At the hybrid DFT (HSE06) level, the $\mathrm{Sc_{Ga}}$–$\mathrm{N_{i}}$ complex in wurtzite gallium nitride (P6$_{3}$mc, No. 186) (charge 0, spin 1/2, about C1 symmetry, nucleus: Ga with 4 N at 1.91 to 1.95 Å, 2.54 Å from the atom with the most spin) shows an e²qQ/h for ⁶⁹Ga of 30.9 MHz, an EFG asymmetry parameter η of 0.46, a net spin within the atom's Voronoi cell of 0.029 electrons, a s contribution to the site's PAW-sphere spin magnetisation of 0.009 electrons, a N$_{p}$↑ − N$_{p}$↓ in the atom's PAW sphere of 0.023 electrons and a d-orbital spin population in the atom's PAW sphere of 0.010 electrons.

According to hybrid DFT (HSE06), the $\mathrm{Ca_{Ga}}$–$\mathrm{In_{Ga}}$ complex in beta-gallium oxide (charge +1, spin 1, on the Ga site with 6 O at a mean 2.00 Å and the Ga site with 6 O at a mean 2.00 Å, about C1 symmetry, nucleus: Ga with 6 O at 1.92 to 2.08 Å, 2.08 Å from the atom with the most spin) has an e²qQ/h for ⁶⁹Ga of 18.4 MHz, an EFG asymmetry parameter η of 0.67, a net spin within the atom's Voronoi cell of -0.005 electrons, a s contribution to the site's PAW-sphere spin magnetisation of -0.003 electrons and a N$_{p}$↑ − N$_{p}$↓ in the atom's PAW sphere of -0.005 electrons.